Computed values

| compound | system | method | result |
|---|---|---|---|
| gas-phase abstraction Ru(Me-amd)2(CO)2 + CH3 → Ru(CH3NC(CH2)NCH3)(Me-amd)(CO)2 + CH4 | Me-amd: N,N'-dimethylacetamidinate | ωB97X-D3(BJ) | Ru Hirshfeld charge (first product) 0.42 e; C-H distance (new bond, second product) 1.10 Å; C-H Mayer BO (bond formed, product 2) 1.00; Hirshfeld charge at the C center of the second product -0.17 e |
| gas-phase abstraction Ru(EtCp)2 + F → Ru(cyclo[C(CH2CH2)CHCHCHCH])(EtCp) + HF | - | ωB97X-D3(BJ) | Ru Hirshfeld charge (first product) 0.29 e; F-H distance (new bond, second product) 0.93 Å; F-H Mayer BO (bond formed, product 2) 0.97; Hirshfeld charge at the F center of the second product -0.22 e |